With vdW-DF2, we obtain for neutral antisite indium on the selenium sublattice (site 2 of 3) in a sheet of ordered InTe₀.₂₅Se₀.₃₇₅S₀.₃₇₅ (32-atom cell) (remark: doubtful) a total magnetization of the cell of 0.280 Bohr magnetons and a maximum local spin moment of 0.043 Bohr magnetons.